Hf4CN in I41md, P substituting for N, 1 in 6 by rev-vdW-DF2 -> electronic DOS in a window of about ±0.4 eV centered on the Fermi energy 0.448 states/eV per atom
In2Ga2P3As in P3m1 by hybrid DFT (HSE06) -> formation energy from the elements -0.36 eV/atom
NiCu₁₁Sn₄ in Pmm2, neutral interstitial C atom (Cᵢ), simulation box of 32 atoms by DFT-PBEsol -> electronic DOS in a window of about ±0.4 eV centered on the Fermi energy 0.273 states/eV per atom
NbFeP in Pnma by DFT-PBEsol -> mean atomic volume 12.4 Å^3/atom
PtCu₃ in C2/m, neutral Cu vacancy defect (VCu) (site 2 of 3), simulation box of 32 atoms by hybrid DFT (HSE06) -> electronic DOS in a window of about ±0.4 eV centered on the Fermi energy 0.201 states/eV per atom
BaPdAlSi2 in I-4m2, (100) surface, 6.4 Å film by r2SCAN+rVV10 (remark: doubtful: it includes the strain energy of another functional's geometry) -> γ_surf 1.12 J m-2
MgCr2Te4 in Fd-3m by r2SCANh -> calculated largest energy gap near the Fermi level 0.754 eV, calculated ε(lowest unoccupied) − ε(highest occupied) 0.754 eV, highest spin moment of any atom 3.383 μ_B
La₃Pd₂Ag in R-3c, neutral La vacancy defect (VLa), 24-atom cell, μi = μi(pure element) by r2SCAN+D3(BJ)-ATM -> E_f 2.55 eV
MgCoZn₁₂ in C2/m by hybrid DFT (HSE06) -> electronic DOS in a window of about ±0.4 eV centered on the Fermi energy 0.218 states/eV per atom
NiZrP₂(100) slab in P4/nmm, t_film = 3.6 Å by DFT (r2SCAN) -> electronic DOS in a window of about ±0.2 eV centered on the Fermi energy 0.446 states/eV per atom
M-type LuTaO₄ in C2/c, Mn dopant on a Lu site (MnLu), 1 out of 4 by BLYP (remark: doubtful: it includes the strain energy of another functional's geometry) -> substitution energy 6.40 eV
KAlS2 in C2/c by DFT (r2SCAN) -> formation energy from the elements -1.50 eV/atom
Si₃GeSn₂ in P3m1, neutral Si vacancy defect (VSi) (site 6 of 6), 36-atom cell, μi = μi(pure element) by hybrid DFT (HSE06) (remark: doubtful: it includes the strain energy of another functional's geometry) -> E_f 1.76 eV
Sc₃RuAl₃Sn₂ in P-62m by DFT (r2SCAN) -> unit-cell parameter a 6.975 Å, length of lattice vector c 4.183 Å, ρ 5.223 g/cm^3, mean NN distance 2.694 Å, shortest interatomic distance 2.605 Å
Sc₂RuZn₄ in P4/nmm, Zr dopant on a Sc site (ZrSc) (10-fold site), 1 out of 8 by r2SCAN+SOC -> electronic DOS in a window of about ±0.4 eV centered on the Fermi energy 0.289 states/eV per atom
ZrTa₅Al₂C₄ in P-3m1, Hf dopant on a Ta site (HfTa) (site 3 of 3), 1 out of 20 by MACE-MPA-0 (machine-learned potential) -> substitution energy -0.64 eV